Crystal & Symmetry & Case & Theory & Result \\
\hline
CaPtSiN & P4/nmm, #129 & - & MS-PBEl & density of states within about 0.2 eV of the Fermi level 0.195 states/eV per atom \\
HfV2O & Cmmm & - & DFT (r2SCAN) & density of states within about 0.2 eV of the Fermi level 0.694 states/eV per atom; mean Fermi velocity 2.870 10⁵ m/s; spin polarisation near the Fermi level 11.07 %; largest spin moment on one atom 0.510 μB \\
rutile vanadium(IV) oxide & P42/mnm, #136 & at a pressure of 2.5 GPa & r2SCAN+SOC & density of states within about 0.2 eV of the Fermi level 0.448 states/eV per atom; largest spin moment on one atom 1.108 μB; largest orbital moment on one atom, in size 0.021 μB \\
Y2S & P4/nmm, #129 & - & hybrid DFT (HSE06) & density of states within about 0.2 eV of the Fermi level 0.526 states/eV per atom \\
Fe5SiAs & P4/mmm, #123 & under biaxial strain of -3% in the (001) plane & PBEsol+SOC & density of states within about 0.2 eV of the Fermi level 1.066 states/eV per atom; largest spin moment on one atom 2.023 μB; largest orbital moment on one atom, in size 0.056 μB \\
BaCu2As2 & P4/nmm, #129 & - & DFT (LDA) & density of states within about 0.2 eV of the Fermi level 0.371 states/eV per atom \\
PtAu2Zn & I-4m2 & - & WC & density of states within about 0.2 eV of the Fermi level 0.250 states/eV per atom; mean Fermi velocity 10.40 10⁵ m/s \\
AuGeAs & P3m1 & - & DFT (PBEsol) & density of states within about 0.2 eV of the Fermi level 0.413 states/eV per atom; mean Fermi velocity 10.40 10⁵ m/s \\